Simulation summary

[transition-state theory on optB88-vdW//r2SCAN+rVV10] non-crystalline HfO2 with 6.7 surface OH groups per square nanometer, reaction O-H* + Ru(cymene)(chd) → O-Ru(cymene)(chd·H)* (Ru(cymene)(chd) = (1,3-cyclohexadiene)(p-cymene)ruthenium), lateral cell area 1.19 nm², under 10 Pa of gas (remark: r2SCAN+rVV10 missed its lab check on sticking probabilities; a lower path may exist; one patch of a glass that a learned potential made; the product can fall back, so it assumes a further step that takes 1 s): log10 of net reaction events per site per second at 150 °C, disregarding competing reactions = -6.5, log10 of net reaction events per site per second at 250 °C, disregarding competing reactions = -5.9, log10 of net reaction events per site per second at 350 °C, disregarding competing reactions = -7.3, log10 of net reaction events per site per second at 450 °C, disregarding competing reactions = -8.5
[ωB97X-D3(BJ)] the reactant complex of the gas-phase reaction Hf(N(CH3)2)3Cp + HOSiH2OSiH2OH → Hf(OSiH2OSiH2OH)(N(CH3)2)3 + CpH, singlet; path: proton relay through the neighboring OH; second reactant: a molecular model of a pair of neighbouring silanols; surface modeled: silica: Hf-O internuclear distance for the bond formed in going from reactants to products = 2.25 Å, hafnium-oxygen bond order from Mayer analysis for the bond that the reaction forms = 0.36, H-C internuclear distance for the bond formed in going from reactants to products = 4.53 Å, hydrogen-carbon bond order from Mayer analysis for the bond that the reaction forms = 0.00, H-O internuclear distance for the bond formed in going from reactants to products = 1.92 Å, hydrogen-oxygen bond order from Mayer analysis for the bond that the reaction forms = 0.09
[B3LYP-D4/C-PCM] second transition state in the aqueous cleavage of the Ga-O bond of Ga(OH)2(H2O)-OIn(OH)2(H2O) (a cluster model of an oxide of In, Ga, Zn or Sn, such as IGZO or ITO) by HF2⁻, 3 further explicit waters, etchant at 1 mol/L, a path on which the metal first binds the new group; at this point: Ga-F forms: r(Ga–O_leaving) = 1.902 Å, magnitude of the imaginary wavenumber = 93 cm-1, Ga···F distance for the bond being formed = 2.649 Å, forming bond–leaving group bond angle = 80 degrees
[LAK on r2SCAN geometries] InGaZnO4 (R3m) with Sn on 11.1% of the In sites (1.4×10²¹ cm⁻³), crystal with Ga and Zn in separate layers, periodic array of neutral dopants, at the undoped r2SCAN lattice, no spin-orbit coupling (remark: the same calculation in HSE06 missed its lab check): εF − εv = 3.154 eV, blue shift of the absorption edge = 1.187 eV, electron optical effective mass = 0.470 m0, unscreened Drude plasma energy = 2.00 eV
[optB88-vdW//r2SCAN+rVV10] non-crystalline SiO2 with 4.1 surface OH groups per square nanometer, reaction O-[C3H9Si]* + Hf(MeCp)2Me(OMe) → O-Hf(MeCp)2(OMe)* + [C3H9Si]Me (Hf(MeCp)2Me(OMe) = methoxo(methyl)bis(methylcyclopentadienyl)hafnium) at a full inhibitor layer of (dimethylamino)trimethylsilane (bound by SiMe3(NMe2) + H* → SiC3H9* + C2H7N; 2.8 per nm²), less one molecule per cell,, simulation cell cross-section 1.45 nm² (remark: not checked against measurements; a spectator ligand has slipped on or left its metal; one patch of a glass that a learned potential made; the slab has a lower form): ΔE, separated reactants → adsorbed products = 0.16 eV
[rev-vdW-DF2] a 5-layer stack of MoS2 in AbA CaC BcB CaC AcA stacking, sites lettered from the bottom, anions in capitals (remark: not checked against measurements): VB edge position relative to E_vac on the upper side = -5.543 eV, conduction band edge Ec relative to the vacuum level on the upper side = -4.601 eV
[HSE06-D3(BJ)//r2SCAN+rVV10] non-crystalline Ta2O5 with 4.7 surface OH groups per square nanometer, reaction O-H* + MoO2Cl2 → O-MoOCl2(OH)*, simulation cell cross-section 1.27 nm² (remark: r2SCAN+rVV10 missed its lab check on barriers; a lower path may exist; a proton moves first, over the path's highest saddle; one patch of a glass that a learned potential made; the slab has a lower form): transition-state energy of a proton's move on adsorption (relative to the separated reactants) = -1.21 eV
[LAK + Boltzmann transport with a constant mean free path] B32 lithium aluminide, crystal structure from r2SCAN (remark: the same calculation in r2SCAN missed its lab check; the mean Hall coefficient's sign depends on the scattering that is assumed): ordinary RH (295 K, B → 0) = 1.23 ×10⁻¹⁰ m³/C
[B2GP-PLYP-D3(BJ)//ωB97X-D3(BJ)] gas-phase dissociative electron attachment e⁻ + Ru(dmbd)(CO)2 → Ru(CO)2⁻ + dmbd, dmbd: 2,3-dimethylbutadiene (remark: not checked against measurements): minimum energy thermochemically required for the reaction at 0 K = 1.55 eV
[CCSD(T)//ωB97X-D3(BJ)] dissociative ionization of gaseous Ag(O2CH) by electron impact yielding Ag⁺ + O2CH + 2 e⁻ (remark: not checked against measurements): minimum energy thermochemically required for the reaction at 0 K = 10.79 eV
[HISS] O vacancy with 2 added H atoms near the amorphous Al2O3/amorphous InGaZnO4 interface, z = 5.1 Å into amorphous Al2O3, with z = 0 at interface 1 (remark: one site in one model; the passivant doesn't stay bonded at the defect; the same calculation in HSE06 missed its lab check): +4/+2 CTL referenced to the VBM of amorphous InGaZnO4 = 2.72 eV
[ωB97M-V//ωB97X-D3(BJ)] gas-phase dissociation SiMe2F⁺ → SiMe2 + F⁺ (remark: not checked against measurements): fragmentation energy at 0 K = 16.21 eV
[rev-vdW-DF2//r2SCAN+rVV10] Au(111) with 5.2×10¹⁴ cm⁻² Cl adsorbed on the terrace, etch step *AuCl + *Cl → AuCl2(g) (the Au is an adatom, and takes Cl from the terrace), 1.16 nm^2 surface supercell (remark: not checked against measurements): E_act = 0.21 eV, transition-state energy relative to the adsorbed products = 0.98 eV
[r2SCAN ΔSCF] amorphous In-Ga oxide (In:Ga = 2:1), In atom (neighbours O at 2.07, 2.10, 2.12, 2.26 and 2.36 Å; H at 1.87 Å; nearest metal Ga at 3.04 Å; 1.87 Å from the defect) at interstitial H (charge -1; as H on metal; nearest metals In at 1.9 Å, In at 2.0 Å, In at 2.4 Å, Ga at 2.7 Å and Ga at 3.2 Å) (remark: not checked against measurements; a learned potential made the glass; usually not the lowest form at this charge; without the cell's charged background, about 0.2 eV higher per unit of positive charge): In 3d core-level shift (CLS) from the mean In binding energy in the pristine film = -0.36 eV
[r2SCAN] InGaZnO4 in a low-density amorphous state at 5.24 g/cm³, In atom (bonded to 6 O; 3.74 Å from the defect) at interstitial H (charge -1; as H on metal; nearest metals Ga at 1.6 Å, Zn at 1.8 Å, Ga at 3.0 Å, Zn at 3.2 Å and Ga at 3.3 Å) (remark: not checked against measurements; a learned potential made the glass; usually not the lowest form at this charge; without the cell's charged background, about 0.2 eV higher per unit of positive charge; with the core hole its sign may differ): In 1s binding energy shift without final-state effects, relative to the In average in the defect-free film = 0.09 eV, In 1s BE shift (initial state only, same atom, defective minus pristine) = 0.07 eV
[HSE06 on r2SCAN geometries] a-InGaZnO (In:Ga:Zn = 3:1:2), Zn atom (neighbours O at 1.94, 2.10, 2.10, 2.11 and 2.19 Å; H at 1.89 Å; nearest metal Zn at 2.84 Å; 1.89 Å from the defect) at interstitial H (charge 0; as H on metal; nearest metals Zn at 1.7 Å, Zn at 1.9 Å, Zn at 2.7 Å, In at 3.0 Å and Zn at 3.1 Å) (remark: a learned potential made the glass; the structure isn't a minimum in HSE06; the isotropic part lacks core polarization; this form is never the stable one in HSE06): zinc-67 isotropic hyperfine constant = -18.3 MHz, smallest-magnitude principal value of the ⁶⁷Zn hyperfine tensor = -9.0 MHz, ⁶⁷Zn hyperfine coupling Ayy (intermediate-magnitude principal value) = -21.9 MHz, principal value of A(⁶⁷Zn) with the largest magnitude = -23.9 MHz
[HSE06 on r2SCAN+rVV10 geometries] Ruddlesden–Popper (RP) compound Ba2ZrO4, (001)-oriented film under +2% biaxial strain, space group P42/ncm (remark: not checked against measurements): calculated bandgap = 4.50 eV
[ωB97X-D3(BJ)] gaseous TiCl3(OCH2CF3)⁻, doublet, anion of: trichloro(2,2,2-trifluoroethoxo)titanium: minimum center–ligand bond length r(Ti–Cl) = 2.294 Å, longest Ti(center)–Cl(ligand) distance = 2.310 Å, d(Ti–O) = 1.850 Å, minimum bond angle θ(Cl–Ti–Cl) = 109 degrees, widest angle at titanium between two Ti–Cl bonds = 111 degrees, smallest chlorine–titanium–oxygen angle = 102 degrees
[ωB97M-V//ωB97X-D3(BJ)] the gas-phase dissociation GeH2(NH3) → GeH(NH3) + H (remark: not checked against measurements): D_0 = 3.01 eV
[r2SCAN+rVV10] hydroxylated ZrO2(-111) in the monoclinic phase, with 4.5 bridging OH/nm², reaction [C2H5O]* + Ru(EtCp)2 → EtCp* + [C2H5O]Ru(EtCp) (Ru(EtCp)2 = bis(ethylcyclopentadienyl)ruthenium) at a full inhibitor layer of ethanol (bound by EtOH + OH* → C2H5O* + H2O; 4.5 per nm²), less one molecule per cell,, simulation cell cross-section 1.33 nm² (remark: not checked against measurements; the separated products may be too high): reaction energy from the separated reactants to the separated products = 2.99 eV
[HSE06] inverse spinel dizinc stannate [P4_122], point defect Pb_Zn, substitutional on Wyckoff letter c (multiplicity 4), oxygen coordination number 4, mean neighbour distance 1.99 Å: shortest Pb–O bond length, q = +2 = 2.03 Å, displacement of Pb from the lattice site in charge state +2 = 0.02 Å, shortest Pb–O bond length, q = +1 = 2.14 Å, displacement of Pb from the lattice site in charge state +1 = 0.02 Å, shortest Pb–O bond length, q = 0 = 2.24 Å, displacement of Pb from the lattice site in charge state 0 = 0.03 Å
[r2SCAN on r2SCAN+rVV10 geometries] hydroxylated hexagonal La2O3(0001), with 10.0 OH per nm², Hf atom (in C6H18HfN3; bonded to 3 N, and to 3 O of the surface) of the adsorbed product of the step O-H* + Hf(NMe2)4 → O-Hf(NMe2)3* + HNMe2, coverage 0.83 per nm² (remark: one of several forms of this termination; the surface is metastable, as it has a lower form; the product may have lower forms): Bader charge on Hf in the ground state = 2.51 e
[rev-vdW-DF2] HCHO* → CH2* + O* step on the Ni-terminated δ-Ni2Si(100) slab (axes b < a < c): C–O distance in the transition state, breaking bond = 2.02 Å, TS imaginary mode frequency with a frozen slab (absolute value) = 340 cm-1, Q_ads^TS (Bader, net) = -1.31 e, ΔZPE‡ (forward) = -0.06 eV
[r2SCAN+rVV10] single Rh atom on free-standing monolayer 1H-MoS2 with a V_MoS6 vacancy complex (one Mo and its six S neighbours missing), at the global energy minimum: out-of-plane distance from the centre plane of the sheet = 0.06 Å, Bader effective charge of Rh, positive for electron loss = -0.42 e, Hirshfeld moment on Rh = 0.06 μ_B, net spin magnetization = 1 μ_B, nearest-neighbor Rh–S distance = 2.23 Å, nearest-neighbor Rh–Mo distance = 2.40 Å
[ωB97M-V without VV10//ωB97X-D3(BJ)] gaseous Ti(NCO)(OMe)3, name: (isocyanato)trimethoxotitanium: dipole moment = 5.31 D
[r2SCAN] a-InGaZnO (In:Ga:Zn = 2:2:1), O atom (bonded to 2 In and 1 Ga; 2.71 Å from the defect) at interstitial H (charge -1; as H on metal; nearest metals In at 1.8 Å, In at 2.0 Å, Ga at 2.8 Å, In at 3.1 Å and Zn at 3.2 Å) (remark: such values missed their lab check; a learned potential made the glass; usually not the lowest form at this charge; the sign means little, as η is near 1): oxygen-17 quadrupolar coupling C_Q = -3.65 MHz, EFG asymmetry parameter η = 0.94
[transition-state theory on r2SCAN+rVV10] Si(111) with one F on each top Si atom, etch step (*Si)2SiF2 + HF(g) → (*Si)SiF3 + *SiH (HF breaking the Si-Si back bond; once the site has reacted with 1 F2), 1.15 nm^2 surface supercell (remark: this method missed its lab check on barriers; an adsorbed atom starts beneath the surface): log10 of the reaction rate per free site (s⁻¹) from the gas at 1 Torr and 25 °C = -12.9, log10 of the reaction rate per free site (s⁻¹) from the gas at 1 Torr and 250 °C = -6.3, log10 of the reaction rate per free site (s⁻¹) from the gas at 1 Torr and 600 °C = -2.6, log10 k (k in s⁻¹) at 25 °C, starting from the adsorbed state = -6.7, log10 k (k in s⁻¹) at 250 °C, starting from the adsorbed state = 1.2
[HSE06-D3(BJ)//r2SCAN+rVV10] F-terminated Ge(111) (one F per surface Ge atom), etch step (*Ge)3GeF + HF(g) → (*Ge)2GeF2 + *GeH (HF breaking the Ge-Ge back bond), supercell cross-section 1.25 nm² (remark: r2SCAN+rVV10 missed its lab check on barriers; a structure isn't fully relaxed): transition-state energy minus the sum of the isolated reactant energies = 1.79 eV
[r2SCAN with HSE06 band edges] GeSi3 [P-4m2], point defect Cu_i, ordered alloy, chemical potentials referenced to the elemental phases (remark: a lower state may be missing; not checked against measurements): midgap formation energy = 1.50 eV, most stable charge state with the Fermi level at midgap = 1 e
[RPA@PBEsol on r2SCAN+rVV10 geometries] vdW heterobilayer with WSe2 as the bottom layer and H-WSTe as the top layer (Te-W-S, Te at the interface) in AbA CbC registry, sites labeled bottom to top, uppercase for anions and lowercase for cations, strained to the same lattice parameter (remark: not checked against measurements; sensitive to the layer spacing, which this method didn't relax): total energy referenced to the AbA BaB-stacked structure = 34.63 meV per unit cell
[r2SCAN+rVV10] bare C54-TiSi2(001), MoO2Cl2 adsorbed on a full inhibitor layer of ethanol (bound by EtOH → C2H5O* + H*; 5.1 per nm²), 1.57 nm² cell (remark: it binds more strongly between the inhibitors; the slab has a lower form): smallest separation between an Mo atom of the molecule and an H atom of an inhibitor = 3.27 Å, precursor Mo height above the top non-hydrogen atom of the undisturbed layer = 2.4 Å, net Bader charge of the adsorbed molecule = -0.37 e
[HSE06] indium monophosphide, diffusion of the Sn_In-V_In complex, path: the lowest for long-range travel, charge -2 (remark: the same calculation in r2SCAN missed its lab check): activation volume for migration (positive when the barrier increases with pressure) = 0.7 Å³, dE_m/dε for in-plane biaxial strain, (001) plane (ε > 0 in tension, min. over orientations) = -54 meV/%, rate of change of the diffusion barrier with equibiaxial tensile strain in the (001) plane, highest value over orientations = 100 meV/%, lowest (signed) strain coefficient of the migration energy among orientations, under uniaxial tension along [110] = -31 meV/%, (∂Em/∂ε)_max over orientations, uniaxial stress along [110], tension positive = 60 meV/%